DFT results

Within SevenNet-0 (machine-learned potential), tetragonal Ti-Fe-Rh compound Ti5Fe4Rh [P4/mmm] is found to have a shear modulus (Hill average) of 20.88 GPa, a Young's modulus (Hill average) of 60.30 GPa, an elastic constant C11 of 252.0 GPa, an elastic constant C12 of 139.8 GPa, an elastic constant C13 of 148.6 GPa and an elastic constant C33 of 244.1 GPa.